cubic Sc2O3 (space group Ia-3), F on O's site next to F on O's site, charge 0, atom: Sc with 4 O at 2.06 to 2.19 Å and 2 F at 2.06 to 2.66 Å, 2.0 Å from the defect by PBEsol ΔSCF on r2SCAN geometries (remark: such values missed their lab check, which had only other elements) -> core-level Sc 2p binding-energy shift (relative to the same site in the perfect crystal) -0.90 eV, core-level Sc 2p binding-energy shift (relative to the mean over Sc's sites in the perfect crystal) -0.93 eV
monoclinic HfO2 (space group P2_1/c, #14), complex of an interstitial Cu atom and Sc at the Hf position, charge 0, atom: Sc with 7 O at 2.06 to 2.40 Å and 1 Cu at 2.44 Å, part of the defect by PBEsol ΔSCF on r2SCAN geometries (remark: such values missed their lab check, which had only other elements) -> core-level Sc 2p binding-energy shift (relative to Sc on Hf's site at charge -1) -0.08 eV
HfZrO4 (space group Pc, #7), complex of Sc at the Hf position and F at the O position, polar orthorhombic phase, Hf and Zr in alternate (001) planes, charge 0, on the O site with 2 Hf at 2.04 to 2.13 Å and 1 Zr at 2.17 Å, atom: Sc with 6 O at 2.11 to 2.31 Å and 1 F at 2.15 Å, part of the defect by PBEsol ΔSCF on r2SCAN geometries (remark: such values missed their lab check, which had only other elements) -> core-level Sc 2p binding-energy shift (relative to Sc on Hf's site at charge -1) 0.35 eV